Simulation summary

* beta-CuCNS (P6_3mc), Zn substitutional on Cu, substitution level 1/8: PET-OMat-S (machine-learned potential) substitution energy -0.21 eV
* In2Al4PSb5 (P1), neutral P-on-Al antisite (site 1 of 4), 24-atom cell, from the pure elements: r²SCAN formation energy 2.10 eV
* nickel vanadium sulfide NiV2S4 (C2/m), (001) surface plane, 5.2 Å thin film: GGA-PBEsol calculated band gap 0.00 eV
* ZnBa2Si2O7 (C2/c): mBEEF (remark: doubtful: it includes the strain energy of another functional's geometry) formation energy -3.06 eV/atom
* barium lead chloride BaPbCl4 (P4/mmm), (101) surface plane, 16.3 Å thin film: PET-OMat-S (machine-learned potential) surface energy 0.14 J/m2
* trirutile Ta2ZnO6, Nb substitutional on Zn, substitution level 1/4: r2SCANh (remark: doubtful: the moment doesn't fit the electron count, so bands are partly filled on this k-mesh) calculated widest gap near the Fermi level 2.700 eV, calculated gap between filled and empty levels 0.000 eV, net spin moment of the cell 2.75 μB, largest spin moment on one atom 1.243 μB [measured: undoped Ta2ZnO6 (Pbcn): band gap 4.36 eV]
* Ti2PBi (P6_3/mmc), C substitutional on P, substitution level 1/8: HSE density of states within about 0.4 eV of the Fermi level 0.417 states/eV per atom
* Ta4CoP (P4/mcc), (101) surface, 7.7 Å film: HSEsol work function 4.34 eV
* Hf-Ti-Ga compound HfTi5Ga6 (Immm), neutral Ga vacancy defect (next to 4 Ga, 2 Hf and 6 Ti), supercell size: 36 atoms: r²SCAN mean outward shift of the defect site's first shell of neighbours -0.014 Å, largest shift of a host atom 0.058 Å
* hafnium zirconium cobalt silicide Hf2ZrCo4Si4 (Immm), neutral H in an interstitial position, supercell size: 33 atoms: HSEsol density of states within about 0.4 eV of the Fermi level 0.395 states/eV per atom
* Al12Cu4IrAgPt2 (Cm): HSE density of states within about 0.4 eV of the Fermi level 0.159 states/eV per atom, energy of mixing from PtAgCu2Al6 and PtIrCu2Al6 in the P3m1 structure -8.695 meV/atom
* Mg-Y-Pt-Pd compound Mg3Y3PtPd2 (P-62m), (10-10) surface plane, 19.0 Å thin film: r2SCAN+SOC (remark: doubtful: it includes the strain energy of another functional's geometry) surface energy 1.22 J/m2